DFT results

Formula  System  Functional  Remark  Mean H-N ICOHP for added hydrogen bonded to 1 N [eV]  Mean BO(H–N) by ICOBI, added H bonded to 1 N
β-Si₃N₄(101̄0) with 4.5 NH₂ and 4.5 NH per nm², after adsorbing 6.0 HCl per nm²  in-plane supercell area: 1.32 nm2  r2SCAN+rVV10  from a provisional projection  -8.42  0.79